Simulation summary

Formula & Space group & Case & Theory & Remark & Result \\
\hline
Ga$_2$ZnIr & Cmcm & - & r2SCAN & - & field gradient Vzz (Ir) 20.7 ×10²¹ V/m²; field gradient's asymmetry (Ir) 0.57; quadrupole coupling size (Ir) 408 MHz; highest NQR line (Ir) 215 MHz \\
Hf$_2$Ba$_3$O$_7$ & I4/mmm & La$_{\mathrm{Ba}}$ center, lattice site 4e (0, 0, 0.19), growth environment where the defect forms most readily & r2SCAN with HSE06 band edges & further charges may be stable & formation energy with Fermi level at valence band top (charge +1) -3.43 eV \\
Ca2RuH6 & Fm-3m & at 300 K & r2SCAN & - & lattice thermal conductivity 16 W/(m K); isotopically pure lattice thermal conductivity 17 W/(m K); lattice thermal diffusivity 8.1 mm²/s; heat capacity weighted anharmonic linewidth percent of frequency 1.0 \\
OsCdPb$_2$O$_6$ & P2$_1$/c & - & r2SCAN & - & field gradient Vzz (Os) -3.44 ×10²¹ V/m²; field gradient's asymmetry (Os) 0.86 \\